MACE-MPA-0 (machine-learned potential) gives a neutral vacant Sr site (Va(Sr)) (site 1 of 4) in O₁₁Sr₄Ti₄ (Pmm2) (38-atom cell, μi = μi(pure element)) (remark: doubtful) an energy of formation of 2.40 eV.
optB88-vdW gives a neutral Cd self-interstitial (Cdᵢ) in ordered Cd₀.₇₅Hg₀.₂₅Se (Pm) (-1.2% biaxial strain in the (100) plane (hexagonal {0001}), 32-atom supercell, referenced to the pure elements) (remark: doubtful: it includes the strain energy of another functional's geometry) an energy of formation of 0.83 eV.
SevenNet-l3i5 (machine-learned potential) gives a neutral vacant P site (Va(P)) (site 1 of 2) in BrClP₂Sr₄ (P2/m) (32-atom cell, μi = μi(pure element)) an energy of formation of 3.13 eV.
r²SCAN gives a neutral vacant Ti site (Va(Ti)) (12-fold site) in AsTi₂ (P31m) (As-rich case, periodic cell with 54 atoms) an energy of formation of -1.02 eV.
HSE gives a neutral Ge-on-Si antisite (site 4 of 6) in SnGeSi6 (P3m1) (32-atom cell, from the pure elements) (remark: doubtful: it includes the strain energy of another functional's geometry) an energy of formation of -0.02 eV.
HSE gives a neutral vacant In site (Va(In)) (next to 3 P and 1 Sb) in Al₃In₃P₄Sb₂ (P1) (48-atom cell, μi = μi(pure element)) (remark: doubtful: it includes the strain energy of another functional's geometry) an energy of formation of 2.76 eV.
GGA-PBEsol predicts that a neutral C interstitial in AlSnS2 (R-3m) (28-atom cell, from the pure elements) has an energy of formation of 2.66 eV.
GGA-PBEsol predicts that a neutral vacant Sn site (Va(Sn)) in AgHf₅Sn₃ (P6₃/mcm) (36-atom cell, μi = μi(pure element)) has an energy of formation of 2.27 eV.